AuAg2Sn in I-4m2 | MS-PBEl (remark: doubtful: it includes the strain energy of another functional's geometry) | E_form: -0.08 eV atom⁻¹
VOF in P41212, (100) surface, 9.2 Å film | r²SCAN+D3(BJ) | IP: 5.35 eV
PtI3 in P321 | DFT-r2SCAN | near-Fermi-level density of states (DOS, window half-width ≈ 0.4 eV): 0.631 states/eV per atom
(10-10)-oriented Sc2BiSe surface in R-3m, film thickness 6.9 Å | DFT-r2SCAN | surface energy σ: 0.72 J/m^2
Zr2VN3 in Immm, (010) surface, 4.5 Å film | DFT (LDA) | near-Fermi-level density of states (DOS, window half-width ≈ 0.2 eV): 0.656 states/eV per atom | spin polarization P close to the Fermi level: 21.47 % | max. atomic spin moment m_s: 0.539 μB
NaAgV2O4F4 in P2/c, neutral Vac_Ag center, 48 atoms per supercell, pure elements as reference | N12 (remark: doubtful: it includes the strain energy of another functional's geometry) | E_f: 1.49 eV
ordered In0.5Ga0.5Sb in C222 | vdW-DF-cx | near-Fermi-level density of states (DOS, window half-width ≈ 0.4 eV): 0.396 states/eV per atom
NbRuAu in Cmcm, neutral Au_Nb center, periodic cell with 36 atoms | DFT-r2SCAN | average outward displacement of the defect's nearest neighbors: 0.017 Å | largest displacement of a host atom: 0.099 Å
Fe4Pd4Ni5, (100) film, about 9 Å thick (on the ordered crystal's own axes) | DFT-HSE06 | net magnetic moment μ: 1.42 Bohr magnetons per atom
(10-11)-oriented Ag5Al2 surface in R-3m, film thickness 10.0 Å | DFT-r2SCAN (remark: doubtful: the cells may differ in a second way, such as a distortion that only some of them made, so their differences needn't come from the stated change) | surface energy σ: 0.98 J/m^2
(001)-oriented Mg5MnPt6 surface in Immm, film thickness 6.2 Å | DFT-r2SCAN | work function φ: 4.23 eV
Sb6S2Te7 in C2/m, (100) surface, 8.3 Å film | DFT-r2SCAN | surface energy σ: 0.16 J/m^2
TiTaIr2Co4 in P4mm | DFT-r2SCAN | near-Fermi-level density of states (DOS, window half-width ≈ 0.4 eV): 0.846 states/eV per atom
(10-11)-oriented Y4SeS2 surface in R-3m, film thickness 16.6 Å | DFT-r2SCAN | nearest-neighbor distance averaged over all atoms: 2.716 Å | film thickness (nucleus to nucleus): 16.22 Å | smallest interatomic separation: 2.613 Å
Cu2CdGeSe4 in Fmm2 | AM05 | theoretical band-gap energy: 0.00 eV [measured: Cu2CdGeSe4 (α, stannite type, I-42m): band gap 1.29 eV]
(110)-oriented RhCu8 surface in I4/mmm, film thickness 10.7 Å | PET-MAD-S 1.6 (machine-learned potential) | surface energy σ: 1.77 J/m^2